Computed values

In5As4Sb (R3m) (+0.75% uniaxial strain along [11-20]) was studied in r2SCAN (remark: without LO-TO splitting), where its ω_max(Γ) equals 223 cm⁻¹.
Cd2Mg5S7 (R3m) was studied in r2SCAN (remark: without LO-TO splitting), where its ω_max(Γ) equals 416 cm⁻¹.
GeSi8C (R3m) (external pressure of 8 GPa) was studied in MACE-MPA-0 (machine-learned potential), where its atomic volume equals 17.4 Å³/atom.
Si2Se3S (P21) was studied in r2SCAN+D3(BJ), where its orientationally averaged effective hole mass (harmonic average) equals 1.292 m0, its Γ-point frequency of the computational cell's topmost phonon branch equals 525.9 cm⁻¹ and its formation energy referenced to the P21/c phases of SiS2 and SiSe2 equals 3.006 meV/atom.
Within r2SCAN, Ba2MgCdZn2Se6 (C2/m) (+0.8% (010) biaxial strain) is found to have a distance from zinc to the furthest atom in its first coordination sphere of 2.510 Å and a strain perpendicular to the (010) plane of -0.460 %.
Within r2SCAN, Ti3Ir2NiZnAl2 (Amm2) is found to have a formation energy from the elements of -0.77 eV atom⁻¹.
Within EAM (force field), TiAu3 (Pm-3m) is found to have a bulk modulus of 142 GPa.
PbGe3Si2N8 (R-3m) was studied in MS0, where its formation energy from the elements equals 0.10 eV atom⁻¹.